Computed values

formula  symmetry  system  method  remark  result
Co1 Pd1 Pt1 Y4  #10  -  HSE06  -  formation energy from the elements -0.7 eV atom⁻¹
Al1 Au1 C2 V4  #187  -  HSE06  -  V/N 12 A^3/atom
AgC₅N₆H₃  #14  uniaxial [001] strain of -1.2%  PBEsol  without LO-TO splitting  highest Γ-point phonon frequency 3076 cm^-1
Bi1 Sb1 Tl2  #115  -  r²SCAN  -  density 7.804 g/cm^3; mean nearest-neighbor separation 2.932 Å; a-axis lattice constant 4.808 Å; lattice parameter c 6.806 Å; mean Tl-site bond distance (CN = 4) 2.946 Å
CoPtNi2Ag4  I4mm  -  EAM (force field)  -  bulk modulus K 151 GPa
NbRuFeIn  F-43m  -1.5% biaxial strain in the (001) plane  MACE-MPA-0 (machine-learned potential)  -  strain energy per atom 6.269 meV/atom; average in-plane stress (tensile positive) -4.260 GPa
N1 Si1  #58  -  MACE-MPA-0 (machine-learned potential)  -  arithmetic mean of the Voigt and Reuss shear moduli 41.08 GPa; polycrystalline Young's modulus (Hill) 106.0 GPa; Poisson's ratio (Hill) 0.290; polycrystalline longitudinal elastic wave velocity vl 7.029 km/s; vt (polycrystal) 3.821 km/s; elastic-constant Debye temperature TD 548.0 K
Ag1 Cu1 Ga2 W4  #6  (001) in-plane biaxial strain of +3%  r2SCAN+SOC  -  electronic DOS in a window of about ±0.2 eV centered on the Fermi energy 0.400 states/eV per atom